First-principles data

r²SCAN predicts that an In atom (bonded to 5 O; to 6 O without the defect; 2.68 Å from the defect) at an O vacancy holding one H (charge +1; as H on metal; the missing O was bonded to 2 In and 2 Ga; nearest metals Ga at 2.0 Å, In at 2.1 Å, Ga at 2.3 Å, In at 2.7 Å and Ga at 3.3 Å) in amorphous InGaO_x (In/Ga = 3/1) (remark: such values missed their lab check, which had only other elements; a learned potential made the glass) has a ¹¹⁵In NQCC (C_Q) of 264 MHz and an EFG asymmetry parameter η of 0.85.

HSE06 on r²SCAN geometries predicts that an In atom (bonded to 5 O at 2.02 to 2.23 Å) in amorphous InGaZnO$_{4}$ generated with a cooling rate of 270 K/ps (defect-free, quenched sample 4) (remark: such values missed their lab check, which had only other elements; a learned potential made the glass; the sign means little, as η is near 1) has a ¹¹⁵In NQCC (C_Q) of -207 MHz.

LAK on r²SCAN geometries gives an In atom (bonded to 5 O at 2.07 to 2.23 Å) in amorphous In-Ga-Zn oxide (In:Ga:Zn = 4:2:3) (defect-free, quenched sample 2) (remark: such values missed their lab check, which had only other elements; a learned potential made the glass; the sign means little, as η is near 1) a ¹¹⁵In NQCC (C_Q) of -161 MHz.

HSE06 on r²SCAN geometries predicts that an In atom (bonded to 5 O and 1 H; to 6 O without the defect; 1.88 Å from the defect) at interstitial H (charge -1; as H on metal; nearest metals Zn at 1.8 Å, In at 1.9 Å, Zn at 2.5 Å, In at 2.7 Å and Ga at 3.3 Å) in amorphous In-Ga-Zn oxide (In:Ga:Zn = 3:1:2) (remark: such values missed their lab check, which had only other elements; a learned potential made the glass; usually not the lowest form at this charge; includes a lasting rearrangement of the glass) has a ¹¹⁵In NQCC (C_Q) of 161 MHz.

r²SCAN gives an In atom (bonded to 6 O; 3.91 Å from the defect) at interstitial H (charge -1; as a hydroxyl; nearest metals Zn at 2.5 Å, In at 2.6 Å, In at 2.7 Å, In at 3.4 Å and In at 3.6 Å) in non-crystalline In–Ga–Zn oxide with [In]:[Ga]:[Zn] = 10:1:1 (remark: such values missed their lab check, which had only other elements; a learned potential made the glass; it may ionize in a larger cell; metals trap two of the electrons, and in HSE06 such forms are almost never as stable as charge +1; includes a lasting rearrangement of the glass) a ¹¹⁵In NQCC (C_Q) of -240 MHz and an EFG asymmetry parameter η of 0.79.

r²SCAN with semicore states predicts that an In atom (bonded to 6 O at 2.14 to 2.28 Å) in amorphous In-Ga-Zn oxide (In:Ga:Zn = 2:1:1) (defect-free, quenched sample 5) (remark: such values missed their lab check, which had only other elements; a learned potential made the glass) has a ¹¹⁵In NQCC (C_Q) of 165 MHz.

r²SCAN predicts that an In atom (bonded to 5 O; 2.90 Å from the defect) at an O vacancy holding two H (charge +2; as one H on metal and a hydroxyl; the missing O was bonded to 4 In; nearest metals In at 2.1 Å, In at 2.2 Å, In at 2.3 Å, In at 2.7 Å and In at 3.6 Å) in amorphous In-Ga-Zn oxide (In:Ga:Zn = 4:1:1) (remark: such values missed their lab check, which had only other elements; a learned potential made the glass; includes a lasting rearrangement of the glass; the sign means little, as η is near 1) has a ¹¹⁵In NQCC (C_Q) of 287 MHz and an EFG asymmetry parameter η of 0.96.

HSE06 on r²SCAN geometries predicts that an In atom (bonded to 5 O at 2.08 to 2.31 Å) in amorphous InGaO_x (In/Ga = 1/1) (defect-free, quenched sample 2) (remark: such values missed their lab check, which had only other elements; a learned potential made the glass) has a ¹¹⁵In NQCC (C_Q) of -168 MHz.

HSE06 on r²SCAN geometries gives an In atom (bonded to 6 O at 2.06 to 2.32 Å) in amorphous In2O3 (defect-free, quenched sample 3) (remark: such values missed their lab check, which had only other elements; a learned potential made the glass) a ¹¹⁵In NQCC (C_Q) of -291 MHz.

r²SCAN gives an In atom (bonded to 6 O at 2.12 to 2.28 Å) in non-crystalline In–Ga–Zn oxide with [In]:[Ga]:[Zn] = 1:1:2 (defect-free, quenched sample 2) (remark: such values missed their lab check, which had only other elements; a learned potential made the glass; the sign means little, as η is near 1) a ¹¹⁵In NQCC (C_Q) of 135 MHz and an EFG asymmetry parameter η of 1.

HSE06 on r²SCAN geometries gives an In atom (bonded to 6 O; to 5 O without the defect; 2.55 Å from the defect) at interstitial H (charge -1; as a hydroxyl; nearest metals In at 2.5 Å, In at 2.8 Å, In at 2.8 Å, In at 3.1 Å and In at 3.4 Å) in amorphous InZnO_x (In/Zn = 2/1) (remark: such values missed their lab check, which had only other elements; a learned potential made the glass; metals trap two of the electrons, and in HSE06 such forms are almost never as stable as charge +1; includes a lasting rearrangement of the glass) a ¹¹⁵In NQCC (C_Q) of 120 MHz.

HSE06 on r²SCAN geometries gives an In atom (bonded to 6 O; to 5 O without the defect; 3.44 Å from the defect) at interstitial H (charge -1; as a hydroxyl; nearest metals Zn at 2.3 Å, Zn at 2.3 Å, Zn at 2.5 Å, In at 2.6 Å and Ga at 2.7 Å) in non-crystalline In–Ga–Zn oxide with [In]:[Ga]:[Zn] = 5:1:6 (remark: such values missed their lab check, which had only other elements; a learned potential made the glass; it may ionize in a larger cell; metals trap two of the electrons, and in HSE06 such forms are almost never as stable as charge +1; includes a lasting rearrangement of the glass) a ¹¹⁵In NQCC (C_Q) of -319 MHz.

r²SCAN gives an In atom (bonded to 6 O; 3.92 Å from the defect) at an O vacancy holding one H (charge +1; as H on metal; the missing O was bonded to 2 In and 1 Ga; nearest metals Ga at 1.6 Å, In at 2.2 Å, In at 2.6 Å, In at 3.2 Å and In at 3.6 Å) in amorphous In-Ga-Zn oxide (In:Ga:Zn = 3:1:1) (remark: such values missed their lab check, which had only other elements; a learned potential made the glass; the sign means little, as η is near 1) a ¹¹⁵In NQCC (C_Q) of -164 MHz and an EFG asymmetry parameter η of 0.95.

r²SCAN predicts that an In atom (bonded to 6 O; 2.68 Å from the defect) at interstitial H (charge +1; as a hydroxyl; nearest metals In at 2.5 Å, In at 2.7 Å, Zn at 2.8 Å, In at 2.9 Å and In at 3.0 Å) in non-crystalline In–Ga–Zn oxide with [In]:[Ga]:[Zn] = 5:1:3 (remark: such values missed their lab check, which had only other elements; a learned potential made the glass) has a ¹¹⁵In NQCC (C_Q) of 145 MHz and an EFG asymmetry parameter η of 0.29.

r²SCAN gives an In atom (bonded to 5 O; 2.95 Å from the defect) at an O vacancy holding one H (charge -1; as H on metal; the missing O was bonded to 3 In; nearest metals In at 2.1 Å, In at 2.1 Å, In at 2.2 Å, Ga at 3.3 Å and In at 3.3 Å) in amorphous In-Ga-Zn oxide (In:Ga:Zn = 2:1:2) (remark: such values missed their lab check, which had only other elements; a learned potential made the glass; metals trap two of the electrons, and in HSE06 such forms are almost never as stable as charge +1) a ¹¹⁵In NQCC (C_Q) of 151 MHz and an EFG asymmetry parameter η of 0.86.

LAK on r²SCAN geometries predicts that an In atom (bonded to 6 O; 3.86 Å from the defect) at interstitial H (charge -1; as H on metal; nearest metals In at 1.9 Å, In at 1.9 Å, In at 2.8 Å, In at 3.0 Å and In at 3.3 Å) in amorphous InGaO_x (In/Ga = 2/1) (remark: such values missed their lab check, which had only other elements; a learned potential made the glass; usually not the lowest form at this charge; includes a lasting rearrangement of the glass) has a ¹¹⁵In NQCC (C_Q) of -179 MHz.